crystal & space group & system & functional & remark & result \\
\hline
Mg3Zn2 & C2/m & Al substituting for Zn, 1 in 12 & GGA-PBEsol & - & mean density of states in a window of roughly ±0.4 eV centred on E_F 0.319 states/eV per atom \\
monoclinic Ga3Al5N7As & Cm, No. 8 & neutral gallium vacancy defect (site 1 of 3), supercell of 32 atoms & r2SCAN meta-GGA & - & mean density of states in a window of roughly ±0.4 eV centred on E_F 0.055 states/eV per atom \\
triclinic V9Se8 & P1, No. 1 & chlorine-for-selenium substitution (site 2 of 8), on 1 of 16 sublattice sites & GGA-PBEsol & - & mean density of states in a window of roughly ±0.4 eV centred on E_F 0.630 states/eV per atom \\
Mg2Cu3Zn & P63/mmc & neutral Mg-on-Zn antisite, 36-atom cell & HSE06 hybrid DFT & - & mean density of states in a window of roughly ±0.4 eV centred on E_F 0.288 states/eV per atom \\
tetragonal Sr2Pd4CuSi3 & P-4m2, No. 115 & gallium-for-silicon substitution (4-fold site), on 1 of 12 sublattice sites & HSE06 hybrid DFT & - & mean density of states in a window of roughly ±0.4 eV centred on E_F 0.411 states/eV per atom \\
triclinic In7N6As & P1, No. 1 & - & GGA-PBEsol & - & mean density of states in a window of roughly ±0.4 eV centred on E_F 0.066 states/eV per atom \\
tetragonal ZnV2O4 & I41/amd, No. 141 & manganese-for-vanadium substitution, on 1 of 8 sublattice sites & HSE06 hybrid DFT & doubtful: the cell isn't fully relaxed & mean density of states in a window of roughly ±0.4 eV centred on E_F 0.000 states/eV per atom; cell spin magnetic moment 2 μB; largest atomic spin magnetic moment 3.502 μB \\
monoclinic MgZr3Pt2PdAl2 & Cm, No. 8 & neutral antisite aluminum on the platinum sublattice, supercell of 27 atoms & GGA-PBEsol & - & mean density of states in a window of roughly ±0.4 eV centred on E_F 0.523 states/eV per atom \\
triclinic Sc5SbTe5 & P-1, No. 2 & neutral antisite tellurium on the scandium sublattice (site 2 of 3), supercell of 33 atoms & HSE06 hybrid DFT & - & mean density of states in a window of roughly ±0.4 eV centred on E_F 0.177 states/eV per atom \\
orthorhombic CaTi2O4 & Cmcm, No. 63 & sodium-for-titanium substitution, doped with 12.5% sodium & r2SCAN meta-GGA & - & mean density of states in a window of roughly ±0.4 eV centred on E_F 0.300 states/eV per atom \\
rhombohedral Sc2Ni3Cu3 & R32, No. 155 & - & GGA-PBEsol & - & mean density of states in a window of roughly ±0.4 eV centred on E_F 0.560 states/eV per atom \\
tetragonal V2Ru4GaSi & P42/mmc, No. 131 & - & optB88-vdW & - & mean density of states in a window of roughly ±0.4 eV centred on E_F 0.726 states/eV per atom; spin polarisation of the electronic states near the Fermi level 5.41 %; largest atomic spin magnetic moment 0.143 μB \\
trigonal RuCoPbO6 & P312, No. 149 & - & GGA-PBEsol & - & mean density of states in a window of roughly ±0.4 eV centred on E_F 0.556 states/eV per atom; spin polarisation of the electronic states near the Fermi level 12.31 %; largest atomic spin magnetic moment 0.538 μB \\
orthorhombic Sr3Pd3GaSn2 & Amm2, No. 38 & - & DFT-LDA & doubtful & mean density of states in a window of roughly ±0.4 eV centred on E_F 0.481 states/eV per atom \\
tetragonal SrMg5Y4 & P4/mmm, No. 123 & neutral magnesium vacancy defect (site 2 of 3), supercell of 40 atoms & HSE06 hybrid DFT & - & mean density of states in a window of roughly ±0.4 eV centred on E_F 0.817 states/eV per atom \\
rhombohedral Y8PtP3Te4 & R-3m, No. 166 & chlorine-for-tellurium substitution (site 1 of 2), doped with 25% chlorine & r2SCAN meta-GGA & - & mean density of states in a window of roughly ±0.4 eV centred on E_F 0.538 states/eV per atom \\
SrRu2GeAs & I4mm & Au substituting for Ru, 1 in 10 & HISS & - & mean density of states in a window of roughly ±0.4 eV centred on E_F 0.236 states/eV per atom \\
triclinic La3Pt3Ge & P-1, No. 2 & neutral lanthanum vacancy defect (7-fold site), supercell of 28 atoms & GGA-PBEsol & - & mean density of states in a window of roughly ±0.4 eV centred on E_F 0.688 states/eV per atom \\
rhombohedral W4Mo4Si12GeC19 & R3m, No. 160 & - & r2SCAN+SOC & - & mean density of states in a window of roughly ±0.4 eV centred on E_F 0.359 states/eV per atom \\
trigonal IrAl2 & P31m, No. 157 & zinc-for-aluminum substitution (13-fold site), on 1 of 36 sublattice sites & r2SCAN+D3(BJ)+SOC & - & mean density of states in a window of roughly ±0.4 eV centred on E_F 0.246 states/eV per atom \\
tetragonal Mn4CoNiAl2 & P-4m2, No. 115 & - & GGA-PBEsol & doubtful & mean density of states in a window of roughly ±0.4 eV centred on E_F 0.741 states/eV per atom; spin polarisation of the electronic states near the Fermi level 16.47 %; largest atomic spin magnetic moment 2.548 μB \\
trigonal Zr2N2Te & P-3m1, No. 164 & - & WC & - & mean density of states in a window of roughly ±0.4 eV centred on E_F 0.132 states/eV per atom \\
tetragonal FePt6Cu & P4/mmm, No. 123 & - & SOGGA & - & mean density of states in a window of roughly ±0.4 eV centred on E_F 0.887 states/eV per atom; spin polarisation of the electronic states near the Fermi level -10.16 %; largest atomic spin magnetic moment 3.177 μB \\
monoclinic La5Sn2O12 & C2/m, No. 12 & neutral tin vacancy defect, supercell of 38 atoms & DFT-LDA & - & mean density of states in a window of roughly ±0.4 eV centred on E_F 0.824 states/eV per atom \\
Sc2HfRu3 & P4/mmm & neutral Sc vacancy, 24-atom cell & HSE06 hybrid DFT & - & mean density of states in a window of roughly ±0.4 eV centred on E_F 0.528 states/eV per atom \\
Sr2ScIr4Ge3 & P-4m2 & - & r2SCAN+SOC & - & mean density of states in a window of roughly ±0.4 eV centred on E_F 0.445 states/eV per atom \\
tetragonal ordered Sn0.1Ge0.9 & I-4m2, No. 119 & bismuth-for-tin substitution, on 1 of 5 sublattice sites & GFN1-xTB (tight binding) & - & mean density of states in a window of roughly ±0.4 eV centred on E_F 0.156 states/eV per atom \\
rhombohedral Cr3Mo3Ge2 & R32, No. 155 & - & TPSS & - & mean density of states in a window of roughly ±0.4 eV centred on E_F 0.691 states/eV per atom \\
tetragonal Hf2Sn & I4/mcm, No. 140 & arsenic-for-tin substitution, on 1 of 8 sublattice sites & OFR2 & - & mean density of states in a window of roughly ±0.4 eV centred on E_F 0.429 states/eV per atom \\
trigonal W5AlN6 & P3m1, No. 156 & neutral aluminum vacancy defect, supercell of 48 atoms & r2SCAN meta-GGA & - & mean density of states in a window of roughly ±0.4 eV centred on E_F 0.517 states/eV per atom \\
Hf4SiGe3 & Pm-3m & - & MS2 & - & mean density of states in a window of roughly ±0.4 eV centred on E_F 0.278 states/eV per atom \\
tetragonal La2AuCu2 & P4/mbm, No. 127 & zinc-for-copper substitution, on 1 of 12 sublattice sites & GGA-PBEsol & - & mean density of states in a window of roughly ±0.4 eV centred on E_F 0.823 states/eV per atom \\